DFT results

We ran HSE06 on Sc2AlNbO7 in Cm and found that its cell volume per atom is 13.0 Å³ per atom.
We ran r2SCAN on L12 Ni3Ge and found that its cell volume per atom is 11.0 Å³ per atom.
When Ni3Cu4Mo in Pmm2 is calculated with vdW-DF2, the cell volume per atom is 13.2 Å³ per atom.
We ran rVV10 on AlGa3Te10 in P1 (remark: doubtful: it relaxed to a cell whose proportions differ from the given one's by over 8%) and found that its cell volume per atom is 33.0 Å³ per atom.